[optB86b-vdW] Sn2OS in Pmc21: net magnetization = 0.00 Bohr magnetons per atom
[HSEsol] CaMgTe2 in I-42d: theoretical VBM–CBM gap = 3.50 eV